| Crystal | Symmetry | Case | Theory | Average DOS within approximately ±0.4 eV of the Fermi level [states/eV per atom] |
|---|---|---|---|---|
| Sr₂MgAu₄Si₃ | P-4m2 | neutral Au interstitial, 40-atom cell | r2SCAN | 0.345 |
| Rh2Sb | Pnma | - | LDA | 0.673 |
| SrIrGaO₆ | P312 | - | r2SCAN | 0.645 |
| La₃YSb₄ | Cmmm | - | r2SCAN | 0.122 |